Computed values

r2SCAN+rVV10 gives a neutral Mn-on-Ir antisite in MnIrPt2 in P4/mmm (32-atom cell, from the pure elements) (remark: doubtful: the run may have ended in a false, metastable or unconverged electronic or spin state) a formation energy of -0.95 eV.

PET-OMAD-S (machine-learned potential) predicts that neutral Te on the Y site (TeY) (5-fold site) in Y8CTe3S3 in No. 166 (pure-element reservoirs, 30-atom supercell) has a formation energy of 1.96 eV.

DFT-HSE06 predicts that a neutral Ga-on-In antisite (site 1 of 2) in In2Ga3AlN6 in R3 (24-atom cell, from the pure elements) has a formation energy of -1.46 eV.

DFT-HSE06 predicts that a neutral Pt-on-Mg antisite in MgTiPt6 in P4/mmm (32-atom cell, from the pure elements) (remark: doubtful: it includes the strain energy of another functional's geometry) has a formation energy of 3.17 eV.

PET-OMat-S (machine-learned potential) gives a neutral Co-on-Ni antisite in Ti2CoNiSi2 in Pmc21 (24-atom cell, from the pure elements) a formation energy of -0.01 eV.

DFT-PBEsol gives a neutral B-on-C antisite in NpB2C in R-3m (24-atom cell, from the pure elements) a formation energy of 0.81 eV.

DFT-PBEsol gives neutral Sn on the Cu site (SnCu) (next to 8 Pd and 4 Sn) in Pd4Cu3Sn2 in No. 12 (pure-element reservoirs, 36-atom supercell) a formation energy of 0.56 eV.

r2SCAN+SOC predicts that the neutral Au vacancy (VAu) in Mg2RhAu in No. 225 (pure-element reservoirs, 32-atom supercell) (remark: doubtful: it includes the strain energy of another functional's geometry) has a formation energy of 1.54 eV.

r2SCAN+D3(BJ) predicts that neutral Zr on the At site (Zr_At) in ZrVAt6 in No. 162 (pure-element reservoirs, 24-atom supercell) has a formation energy of 4.01 eV.

r2SCAN+D3(BJ)-ATM predicts that the neutral Mo vacancy (VMo) (15-fold site) in Mo10Si5P in No. 5 (pure-element reservoirs, 32-atom supercell) has a formation energy of 1.68 eV.

DFT-r2SCAN predicts that the neutral Hf vacancy (VHf) in HfZrNb2Sn2 in No. 107 (pure-element reservoirs, 30-atom supercell) has a formation energy of 2.82 eV.

vdW-DF-cx gives the neutral Ir vacancy (VIr) in IrWO5 in No. 38 (pure-element reservoirs, 28-atom supercell) (remark: doubtful: it includes the strain energy of another functional's geometry) a formation energy of 1.21 eV.

r2SCAN+rVV10 gives the neutral Sr vacancy (VSr) (site 2 of 2) in Sr3FeCu2O9 in No. 147 (pure-element reservoirs, 45-atom supercell) a formation energy of 10.27 eV.

PET-OMat-S (machine-learned potential) gives neutral C in an interstitial position (C_i) in ZrCd3 in No. 221 (32-atom supercell, Cd-rich conditions) a formation energy of 0.47 eV.

DFT-r2SCAN predicts that the neutral Pd vacancy (VPd) (next to 8 Pd and 4 Zr) in LaZrPd6 in No. 123 (pure-element reservoirs, 32-atom supercell) has a formation energy of 2.23 eV.

r2SCAN+rVV10 gives the neutral vanadium vacancy (Vac_V) in Nb3VRu4 in No. 123 (pure-element reservoirs, 32-atom supercell) a formation energy of 2.41 eV.

vdW-DF3-opt2 gives the neutral Sr vacancy (VSr) in SrLaSi4 in No. 119 (pure-element reservoirs, 30-atom supercell) (remark: doubtful: it includes the strain energy of another functional's geometry) a formation energy of 3.18 eV.

DFT-r2SCAN predicts that a neutral N vacancy (site 2 of 7) in Ga6AlN7 in Cm (28-atom cell, from the pure elements) has a formation energy of 4.19 eV.

PET-OMat-S (machine-learned potential) predicts that neutral Co on the Pd site (CoPd) in PdPtCo2Ge2 in No. 99 (pure-element reservoirs, 24-atom supercell) has a formation energy of 1.05 eV.

SG4 predicts that a neutral Sn vacancy (site 2 of 4) in Sn4S5Te3 in Pm (24-atom cell, from the pure elements) (remark: doubtful: it includes the strain energy of another functional's geometry) has a formation energy of 1.90 eV.

SevenNet-l3i5 (machine-learned potential) gives the neutral Ca vacancy (VCa) in CaAg2 in No. 74 (24-atom supercell, Ag-rich conditions) a formation energy of 1.06 eV.

DFT (LDA) gives a neutral Pt vacancy (site 1 of 3) in Mg4YPt5 in P4/mmm (40-atom cell, from the pure elements) (remark: doubtful: it includes the strain energy of another functional's geometry) a formation energy of 2.02 eV.

DFT-HSE06 gives the neutral Al vacancy (VAl) in TlAlF4 in No. 15 (pure-element reservoirs, 24-atom supercell) (remark: doubtful: it includes the strain energy of another functional's geometry) a formation energy of 12.66 eV.

DFT-HSE06 predicts that the neutral S vacancy (VS) (next to 1 Cu) in Ba2Cu2HfS5 in No. 12 (pure-element reservoirs, 30-atom supercell) (remark: doubtful: it includes the strain energy of another functional's geometry) has a formation energy of 3.79 eV.

DFT-r2SCAN predicts that a neutral Te vacancy in Pt2Te3 in R-3c (30-atom cell, Te-rich) has a formation energy of 1.68 eV.

DFT-PBEsol predicts that a neutral Sn vacancy (next to 2 Si and 2 Sn) in Sn4GeSi3 in P1 (32-atom cell, from the pure elements) has a formation energy of 1.19 eV.

DFT-r2SCAN predicts that the neutral Sr vacancy (VSr) in BaSr2Ti3O9 in No. 123 (pure-element reservoirs, 30-atom supercell) (remark: doubtful: the cell's symmetry or starting geometry may have kept it from a lower structure) has a formation energy of 9.78 eV.

AM05 predicts that neutral Xe in an interstitial position (Xe_i) in PtRh2S4 in No. 141 (pure-element reservoirs, 28-atom supercell) (remark: doubtful: it includes the strain energy of another functional's geometry) has a formation energy of 6.55 eV.

DFT-r2SCAN predicts that neutral Mg on the La site (MgLa) in CaMg2LaAg4 in No. 166 (pure-element reservoirs, 32-atom supercell) has a formation energy of 0.71 eV.

PET-OMAD-S (machine-learned potential) gives the neutral Rh vacancy (VRh) (13-fold site) in LaRh6In5 in No. 65 (pure-element reservoirs, 36-atom supercell) a formation energy of 0.38 eV.

r2SCAN+D3(BJ)-ATM+SOC predicts that the neutral Ta vacancy (VTa) (site 2 of 2) in TaNbC2 in No. 2 (pure-element reservoirs, 32-atom supercell) (remark: doubtful: it includes the strain energy of another functional's geometry) has a formation energy of 4.66 eV.

TM gives the neutral Au vacancy (VAu) in Rb3K2AuBi2 in No. 166 (pure-element reservoirs, 32-atom supercell) (remark: doubtful: it includes the strain energy of another functional's geometry) a formation energy of 1.01 eV.